Simulation summary

When the band of the rock of CH2 bonded to C and Si (mixed with the rock of CH2 bonded to two C; one mode per cell) at the reacting site after the step Si-H* + Si(nPr)Cl3 → Si-Si(nPr)Cl2* + HCl on hydrogen-terminated silicon (100)-(2×1) with one hydrogen atom at each end of every dimer (1.2 nm² surface cell) is calculated with rev-vdW-DF2 (remark: not checked against measurements; the product may have lower forms), the IIR per cell (E ⊥ surface) is 10 km/mol.
We ran PBEsol on the band of the O-H stretch of hydrogen-bonded OH bonded to Hf and In (one mode per cell) at the reacting site after the step O-H* + InMe3 → O-InMe2* + CH4 on hydroxylated (-111) face of monoclinic-phase HfO2 with singly coordinated OH at 2.3 nm⁻² and bridging OH at 2.3 nm⁻² (1.3 nm² surface cell) (remark: not checked against measurements; another conformer than in r2SCAN+rVV10; noisy force constants; the product may have lower forms) and found that its IIR per cell (E ⊥ surface) is 0.6 km/mol.
We ran rev-vdW-DF2 on the band of the bend of OH bonded to Si (mixed with the motion of the slab's own bonds; the lower in wavenumber of 2 such; one mode per cell) at the reacting site before the step O-H* + SiPh(OMe)3 → O-SiPh(OMe)2* + MeOH on a-SiO2 surface at a coverage of 4.1 OH/nm² (1.5 nm² surface cell) (remark: not checked against measurements; one small patch, and a learned potential made the glass; less sure, as it couples to atoms that were held) and found that its IIR per cell (E ⊥ surface) is 20 km/mol.
We ran r2SCAN+rVV10 on the band of the symmetric Pt-C stretch of CH3 bonded to Pt (one mode per cell) at the reacting site after the step Pt(MeCp)Me3 → C9H15Pt* + H* (Pt(MeCp)Me3 dissociates at a C-H bond of the ring's methyl) on Ru(0001) with hcp-site O at one-quarter-monolayer coverage in a (2×2) arrangement (1.0 nm² surface cell) (remark: not checked against measurements; the product may have lower forms) and found that its IIR per cell (E ⊥ surface) is 9.1 km/mol.
When the band of the Si-N stretch of NH2 bonded to Si (2 modes per cell) at the reacting site after the step N-H* + Hf(NMe2)4 → N-Hf(NMe2)3* + HNMe2 on β-phase Si3N4 (10-10) surface with areal densities of 4.5 NH2/nm² and 4.5 NH/nm² (1.3 nm² surface cell) is calculated with r2SCAN+rVV10 (remark: not checked against measurements; the product may have lower forms), the IIR per cell (E ⊥ surface) is 35 km/mol.
We ran r2SCAN+rVV10 on the band of the umbrella of CH3 bonded to Al (one mode per cell) at the reacting site before the step O-AlMe(OiPr)* + H2O → O-Al(OH)(OiPr)* + CH4 (earlier: AlMe2(OiPr) monomer binds at O-H and loses Me as CH4) on amorphous InGaZnO4 with 6.9 OH per nm² (1.2 nm² cell) (remark: not checked against measurements; one small patch, and a learned potential made the glass) and found that its IIR per cell (E ⊥ surface) is 20 km/mol.
We ran PBEsol on the band of the rock of CH3 bonded to N (the 2nd highest in wavenumber of 3 such; one mode per cell) at the reacting site before the step SiMe3* → SiMe2* + Me* (earlier: SiMe3(NMe2) dissociates at its bond to NMe2) on Al(111) with no preadsorbed species (1.1 nm² surface cell) (remark: not checked against measurements) and found that its IIR per cell (E ⊥ surface) is 0.1 km/mol.
We ran r2SCAN+rVV10 on the band of the C-C stretch of CH bonded to two C and Ru (mixed with the bend of CH bonded to two C and Ru; the higher in wavenumber of 2 such; 2 modes per cell) at the reacting site after the step RuCp2 → Ru(C5H5)* + C5H5* on Mo(110) with no preadsorbed species (1.1 nm² surface cell) (remark: not checked against measurements; the product may have lower forms) and found that its IIR per cell (E ⊥ surface) is 0.1 km/mol.
We ran r2SCAN+rVV10 on the band of the antisymmetric C-H stretch of CH3 bonded to C (4 modes per cell) at the reacting site after the step ZnEt2 → ZnEt* + Et* on bare Ir(111) (1.0 nm² cell) (remark: not checked against measurements; noisy force constants; the product may have lower forms) and found that its IIR per cell (E ⊥ surface) is 30 km/mol.